Computed values

When cubic Cs6TaNbPo8 (space group P-43m) is calculated with SCAN, the formation energy is -0.60 eV per atom.